Computed values

Compound & System & Method & Remark & Initial-state Si 2p binding-energy shift caused by the defect (one atom 4.1 Å from the defect's centre) [eV] \\
\hline
SiO$_{2}$/Si$_{0.75}$Ge$_{0.25}$(001) system with the in-plane lattice parameter fixed to that of Si & O vacancy (charge 0; 5.6 Å into the amorphous SiO2 from the interface; nearest its centre are Si at 1.3 Å, Si at 1.3 Å and O at 2.3 Å) in a stack & PBEsol on HSE06 geometries & atoms' shifts narrowly missed their lab check; one small model of the interface; the alloy is an ordered stand-in & 0.07 \\